First-principles data

1. IrTiSi2 (Pmn21): PET-OMat-S (machine-learned potential) lowest zone-center optical phonon frequency (negative if imaginary) 98.29 cm^-1
2. orthorhombic O6SnSr2Zr (#38): MACE-MPA-0 (machine-learned potential) lowest zone-center optical phonon frequency (negative if imaginary) 25.72 cm^-1
3. SnMgS2 (P4mm): rev-vdW-DF2 lowest zone-center optical phonon frequency (negative if imaginary) 68.10 cm^-1
4. trigonal Cd6SSe4Te (#156): PBE lowest zone-center optical phonon frequency (negative if imaginary) 19.07 cm^-1
5. rock-salt hafnium nitride (#225), -1.5% biaxial strain in (001), no Poisson relaxation: PBEsol lowest zone-center optical phonon frequency (negative if imaginary) 510.1 cm^-1
6. In5ScN6 (Pmm2), on the lattice of In5AlN6: GFN1-xTB (tight binding) lowest zone-center optical phonon frequency (negative if imaginary) 40.59 cm^-1
7. marcasite-type ruthenium diarsenide (#58), under biaxial strain of +1% in the (001) plane: PBE lowest zone-center optical phonon frequency (negative if imaginary) 123.1 cm^-1
8. C15 yttrium dialuminide, +1% biaxial strain in (001), no Poisson relaxation: PET-MAD-S 1.6 (machine-learned potential) lowest zone-center optical phonon frequency (negative if imaginary) 139.8 cm^-1
9. trigonal ordered BiTe0.5Se0.5 (#156): PBE+D3(BJ) lowest zone-center optical phonon frequency (negative if imaginary) 19.77 cm^-1
10. LaCo3Si2 (P6/mmm): SevenNet-l3i5 (machine-learned potential) lowest zone-center optical phonon frequency (negative if imaginary) 52.16 cm^-1
11. rhombohedral Br3H3Sc2 (#155): PBE+D3(BJ) lowest zone-center optical phonon frequency (negative if imaginary) 101.5 cm^-1, mean electronic dielectric constant ε∞ 6.432, long-wavelength index of refraction (isotropic average) 2.536, signed birefringence (nε − nω) -0.016
12. lithium bromide, free-standing 2D crystal: PBE+D4 lowest zone-center optical phonon frequency (negative if imaginary) 62.99 cm^-1
13. tetragonal KMgP (#129): PET-OMat-S (machine-learned potential) lowest zone-center optical phonon frequency (negative if imaginary) 103.1 cm^-1
14. tetragonal N2ScY (#123): PET-MAD-S 1.6 (machine-learned potential) lowest zone-center optical phonon frequency (negative if imaginary) 28.20 cm^-1
15. orthorhombic AlAs2Ga2Sb (#44): LDA lowest zone-center optical phonon frequency (negative if imaginary) 61.81 cm^-1
16. YGaAl4N6 (Cm): PET-MAD-S 1.6 (machine-learned potential) lowest zone-center optical phonon frequency (negative if imaginary) 106.3 cm^-1